DFT results

Compound, Symmetry, Theory, Remark, Enthalpy of mixing ΔH_mix from the Pm-3m end members Ca3GeO and Sr3GeO [meV/atom]
Sr5CaGe2O2, I4/mmm, MACE-MPA-0 (machine-learned potential), doubtful: the cell and its end members may not have kept one structure, 6.116
CaSr2GeO, "P4/mmm, no. 123", DFT-PBEsol, doubtful: the cell and its end members may not have kept one structure, 19.35